Q: What does PBE give for a two-dimensional structure of Mo2SeS3?
A: The E_vac − E_CBM is 3.90 eV.

Task: estimate the revTPSS result for a two-dimensional structure of hafnium nitride bromide (HfNBr) (strained +2% along both in-plane axes).
Answer: E_vac − E_CBM 4.33 eV

Q: What does HSEsol give for a sheet of In4TeS3 (+2% biaxial strain in its plane) (remark: doubtful)?
A: The E_vac − E_CBM is 3.73 eV.

Task: estimate the PBE result for a sheet of InGaS2 (remark: doubtful).
Answer: E_vac − E_CBM 4.41 eV

Task: estimate the HSE03 result for a two-dimensional structure of MoWO6 (remark: doubtful).
Answer: E_vac − E_CBM 7.95 eV

Q: What does r2SCAN give for a sheet of HfZr2Se6?
A: The E_vac − E_CBM is 5.06 eV.

Q: What does revPBE give for a two-dimensional structure of molybdenum trioxide (MoO3)?
A: The E_vac − E_CBM is 6.50 eV.

Task: estimate the r2SCAN+rVV10 result for a two-dimensional structure of tungsten ditelluride (WTe2).
Answer: E_vac − E_CBM 3.72 eV

Q: What does HSEsol give for a two-dimensional structure of Sc2PCl2I?
A: The E_vac − E_CBM is 3.29 eV.

Q: What does HSE06@PBE give for a sheet of WSSe (+0.5% biaxial strain in its plane)?
A: The E_vac − E_CBM is 3.33 eV.

Task: estimate the LDA result for a two-dimensional structure of Sn2SSe (remark: doubtful: the k-points may have missed a band edge, or a crossing of bands).
Answer: E_vac − E_CBM 3.47 eV

Task: estimate the WC result for a two-dimensional structure of BiCdSe2Cl.
Answer: E_vac − E_CBM 4.89 eV

Q: What does PBE give for a two-dimensional structure of CaH4MgO4?
A: The E_vac − E_CBM is 1.25 eV.

Task: estimate the revPBE result for a two-dimensional structure of molybdenum ditelluride (MoTe2).
Answer: E_vac − E_CBM 3.74 eV

Task: estimate the HSE06@PBE result for a sheet of WMo3O12 (+1% biaxial strain in its plane) (remark: doubtful).
Answer: E_vac − E_CBM 6.47 eV

Q: What does RPBE give for a two-dimensional structure of zirconium nitride bromide (ZrNBr) (strained -1% along both in-plane axes)?
A: The E_vac − E_CBM is 4.59 eV.

Task: estimate the SCAN result for a sheet of ScGe2SbS5 (+1% biaxial strain in its plane) (remark: doubtful).
Answer: E_vac − E_CBM 5.74 eV

Task: estimate the PBE0@PBE result for a two-dimensional structure of CdBrI (strained +0.8% along both in-plane axes) (remark: doubtful).
Answer: E_vac − E_CBM 3.19 eV

Task: estimate the LDA result for a two-dimensional structure of Ge4S3Se (fixed Sn4S3Se cell).
Answer: E_vac − E_CBM 4.23 eV

Q: What does LDA give for a two-dimensional structure of Pt3TeS2Se3 (strained +1% along both in-plane axes)?
A: The E_vac − E_CBM is 4.55 eV.

Q: What does LDA give for a sheet of SnGeSe4?
A: The E_vac − E_CBM is 5.91 eV.

Task: estimate the LDA result for a two-dimensional structure of W3S4Se2 (strained +2.4% along both in-plane axes) (remark: doubtful).
Answer: E_vac − E_CBM 4.25 eV

Task: estimate the LDA result for a sheet of HfZrS4 (+2.4% uniaxial strain along a shortest lattice vector).
Answer: E_vac − E_CBM 5.49 eV

Task: estimate the PBE0@PBE result for a two-dimensional structure of tungsten dioxide (WO2).
Answer: E_vac − E_CBM 4.17 eV

Q: What does LDA give for a two-dimensional structure of PtHfS2Se2 (remark: doubtful)?
A: The E_vac − E_CBM is 5.43 eV.

Q: What does PBE give for a two-dimensional structure of GeBiSbTe4 (in-plane uniaxial ε = +1%, ⊥ shortest lattice translation)?
A: The E_vac − E_CBM is 4.25 eV.

Task: estimate the r2SCAN+D4 result for a sheet of LuNaAsCl (remark: doubtful).
Answer: E_vac − E_CBM 4.07 eV

Task: estimate the PBE result for a two-dimensional structure of ScSbSeTe2 (uniaxial strain of +1% parallel to the shortest primitive vector) (remark: doubtful).
Answer: E_vac − E_CBM 5.01 eV

Task: estimate the LDA result for a two-dimensional structure of SnGeSSe (remark: doubtful).
Answer: E_vac − E_CBM 3.98 eV

Task: estimate the LDA result for a sheet of TiPt2S2Se4 (+2% uniaxial strain along a shortest lattice vector) (remark: doubtful).
Answer: E_vac − E_CBM 5.24 eV

Q: What does PBE give for a two-dimensional structure of BePS3?
A: The E_vac − E_CBM is 3.93 eV.

Q: What does revPBE give for a two-dimensional structure of Sn2SeS3?
A: The E_vac − E_CBM is 5.15 eV.